Computed values

AlB2-type yttrium disilicide by rMS-RPBEl -> density of states within about 0.4 eV of the Fermi level 0.526 states/eV per atom
orthorhombic calcium diantimonide [Fddd], Bi at the Sb position (Bi_Sb) (next to 4 Ca and 8 Sb), 1 in 16 by OFR2 (remark: doubtful) -> density of states within about 0.4 eV of the Fermi level 0.307 states/eV per atom
orthorhombic V8Au2AlSiB4 [Imm2] by HSE -> density of states within about 0.4 eV of the Fermi level 0.325 states/eV per atom, energy of mixing from V4AuAlB2 and V4AuSiB2 in the P-6m2 structure -3.135 meV/atom
orthorhombic AuBiOS [Cmme] by HSE -> density of states within about 0.4 eV of the Fermi level 0.023 states/eV per atom
Ti4CrCN4 [C2/m], neutral Ti vacancy (next to 2 C and 4 N), 30-atom cell by HSE (remark: not the ground state; doubtful: the average over energy may be far from the value at the Fermi level itself, and can even change the other way) -> density of states within about 0.4 eV of the Fermi level 0.199 states/eV per atom
tetragonal Ti3Ta2NbRu6 [I4/mmm], neutral Ta-on-Ti antisite (Ta_Ti) (site 1 of 2), 24-atom cell by rev-vdW-DF2 -> density of states within about 0.4 eV of the Fermi level 1.177 states/eV per atom
cubic RuRhAl2 [Fm-3m], neutral Rh monovacancy (V_Rh), 32-atom cell by r2SCAN-L -> density of states within about 0.4 eV of the Fermi level 0.374 states/eV per atom
Sc3Pd2 [R-3], neutral Pd vacancy, 30-atom cell by GGA-PBEsol -> density of states within about 0.4 eV of the Fermi level 1.139 states/eV per atom